O1-nickel dioxide in #164, Zn-on-Ni substitution (Zn_Ni), 11.1% Zn doping by rVV10 → total spin moment per cell 2 μB, maximum site-projected spin moment 0.235 μB
CsSrBiBr6 in P312, neutral Bi-on-Br antisite, 27-atom cell by DFT-PBEsol → total spin moment per cell 2 μB, maximum site-projected spin moment 0.936 μB
Al4 In1 N8 Sc3 in #6, O-on-N substitution (O_N) (site 3 of 8), 4.17% O doping by r2SCAN+D3(BJ)-ATM → total spin moment per cell 1 μB, maximum site-projected spin moment 0.110 μB
W3MoS5Te3 in P3m1, neutral Te vacancy (site 1 of 3), 36-atom cell by DFT (LDA) → total spin moment per cell 0.002 μB, maximum site-projected spin moment 0.001 μB
aluminum tetraoxycarbide in #36, Pd-on-Al substitution (Pd_Al) (site 2 of 3), on 1 of 24 sublattice sites by DFT-PBEsol → total spin moment per cell 1 μB, maximum site-projected spin moment 0.485 μB
2H-molybdenum ditelluride in #194, Sn-on-Mo substitution (Sn_Mo), on 1 of 8 sublattice sites by DFT (r2SCAN) (remark: doubtful: the moment doesn't fit the electron count, so bands are partly filled on this k-mesh) → total spin moment per cell 0.634 μB, maximum site-projected spin moment 0.172 μB
In1 N7 Sc5 Y1 in #160, Mn-on-Sc substitution (Mn_Sc) (site 2 of 5), on 1 of 15 sublattice sites by DFT-PBEsol (remark: doubtful: the moment doesn't fit the electron count, so bands are partly filled on this k-mesh) → total spin moment per cell 2.125 μB, maximum site-projected spin moment 2.322 μB
Ba1 Ni1 O8 Se2 in #148, N-on-O substitution (N_O) (3-fold site), on 1 of 32 sublattice sites by DFT-PBEsol → total spin moment per cell 9 μB, maximum site-projected spin moment 1.675 μB
Sr2InSbO6 in C2/m, N substituting for O (3-fold site), 1 in 18 by DFT (r2SCAN) → total spin moment per cell 1 μB, maximum site-projected spin moment 0.715 μB
HfVCo4 in F-43m, neutral Hf vacancy, 24-atom cell by MS-PBEl (remark: doubtful) → total spin moment per cell 23.87 μB
Y2H2ClI3 in P3m1, neutral H vacancy (site 1 of 2), 32-atom cell by r2SCAN+D3(BJ) → total spin moment per cell 1 μB, maximum site-projected spin moment 0.084 μB
akimotoite (MgSiO3) in R-3, Ta substituting for Mg, 1 in 8 by r2SCAN+rVV10 → total spin moment per cell 3 μB, maximum site-projected spin moment 1.434 μB
Br2 Pd1 Se6 in #2, S-on-Br substitution (S_Br), on 1 of 6 sublattice sites by TM → total spin moment per cell 1 μB, maximum site-projected spin moment 0.270 μB
Mn2AgSnSe4 in I-42m, Ga substituting for Sn, 1 in 4 by hybrid DFT (HSE06) → total spin moment per cell 0.919 μB, maximum site-projected spin moment 4.353 μB
Ge1 Hf2 O8 Ti1 in #10, neutral O-site vacancy (V_O) (next to 1 Hf and 2 Ti), 24-atom supercell by DFT-PBEsol (remark: doubtful: the moment doesn't fit the electron count, so bands are partly filled on this k-mesh) → total spin moment per cell 1.68 μB, maximum site-projected spin moment 0.396 μB
astatine, substitutional Te impurity (Te_At) in a sheet, on 1 of 32 sublattice sites by sX-LDA → total spin moment per cell 1 μB, maximum site-projected spin moment 0.609 μB
Mo1 O4 Zr1 in #141, Ti-on-Zr substitution (Ti_Zr), on 1 of 4 sublattice sites by PBEsol+SOC → total spin moment per cell 7.989 μB, maximum site-projected spin moment 1.710 μB, highest atom-resolved orbital moment mL in absolute value 0.078 μB
α-zinc orthovanadate, Sn-on-vanadium substitution (Sn_V), on 1 of 4 sublattice sites by vdW-DF2 (remark: doubtful: the moment doesn't fit the electron count, so bands are partly filled on this k-mesh) → total spin moment per cell 0.807 μB, maximum site-projected spin moment 0.124 μB
Cu2HgSnTe4 in I-42m, Ru substituting for Sn, 1 in 4 by BLYP (remark: doubtful) → total spin moment per cell 0.184 μB, maximum site-projected spin moment 0.057 μB
ferrous pyrophosphate in #12, Sb-on-P substitution (Sb_P), on 1 of 6 sublattice sites by hybrid DFT (HSE06) → total spin moment per cell 24 μB, maximum site-projected spin moment 3.736 μB
Br6 Mn2 Pb1, Cl-on-Br substitution (Cl_Br) (next to 3 Mn) in a sheet, on 1 of 18 sublattice sites by r2SCAN+rVV10 → total spin moment per cell 30 μB, maximum site-projected spin moment 4.622 μB
corundum-type vanadium sesquioxide, H-on-O substitution (H_O), on 1 of 24 sublattice sites by HISS → total spin moment per cell 33 μB, maximum site-projected spin moment 1.859 μB
Cd3Hg3SeTe5 in P3m1, neutral Cd vacancy (site 2 of 3), 36-atom cell by DFT-PBEsol (remark: doubtful: the moment doesn't fit the electron count, so bands are partly filled on this k-mesh) → total spin moment per cell 0.652 μB, maximum site-projected spin moment 0.076 μB
La1 Mg1 Na1 O6 Te1 in #11, Nb-on-Te substitution (Nb_Te), on 1 of 4 sublattice sites by WC (remark: doubtful: the moment doesn't fit the electron count, so bands are partly filled on this k-mesh) → total spin moment per cell 0.745 μB, maximum site-projected spin moment 0.126 μB